monoclinic LaBiS3 (space group P2_1/m) by r²SCAN+rVV10 shifted to the HSE06 gap => theoretical onset–gap separation (E_onset − E_gap) 0.39 eV, direct absorption onset at α = 10 μm⁻¹ 2.76 eV, direct-transition absorption coefficient α(589 nm) 0.12 per μm, ideal solar cell efficiency η (thickness L = 0.5 μm, direct absorption) 14.5 %
hexagonal MgNi2Ge (space group P6_3/mmc) by r2SCAN meta-GGA => modulus of rigidity (G) 64.6 GPa, modulus of elasticity in tension 161 GPa, Poisson ratio 0.25, mass per unit volume 6.48 g/cm3, bulk modulus 98.7 GPa, universal anisotropy factor A_U 0.31
monoclinic Eu2SiTe2S2 (space group P2_1/m) by HSE06 hybrid DFT => theoretical bandgap energy 0.9 eV
tetragonal Tl2PdF4 (space group I4/mmm) by r2SCAN meta-GGA => energy separation to the next valence band of the same spin 0.22 eV
tetragonal Au2TiAl (space group P4/mmm) by r2SCAN meta-GGA => plasma energy 5.82 eV, r.m.s. Fermi speed 6.80 ×10⁵ m/s, product of resistivity and mean free path 10.4 ×10⁻¹⁶ Ω m², lowest Drude plasma frequency 4.89 eV, maximum plasma frequency 6.24 eV, resistivity × MFP along the best axis 9.51 ×10⁻¹⁶ Ω m²
ZrPt2Cu2 (space group C2/m) by r2SCAN meta-GGA => average imaginary part of the interband relative permittivity (800–2500 nm) 24
cubic Rb (rubidium) (space group Im-3m) by r2SCAN meta-GGA => bulk elastic modulus 3 GPa [observed: bulk modulus 3.06 GPa]
rhombohedral MgZr2N (space group R3m) by r2SCAN meta-GGA => theoretical bandgap energy 0.0 eV